r2SCAN+U+rVV10 predicts that the (010) surface of CrWO6 (P-1) (no spin) has a surface energy of 0.39 J/m².